α-Al2O3 in R-3c, Ca on Al's site next to F on O's site, charge +2, spin 1, about C1 symmetry, nucleus: Ca with 1 F at 2.10 Å and 5 O at 2.14 to 2.28 Å, part of the defect, 4.06 Å from the atom with the most spin; HSE06 (remark: the isotropic part lacks core polarization); smallest-magnitude principal value of the ⁴³Ca hyperfine tensor: -9.04 MHz; ⁴³Ca principal hyperfine constant A2 (middle in magnitude): -12.4 MHz; largest-magnitude principal value of the ⁴³Ca hyperfine tensor: -15.6 MHz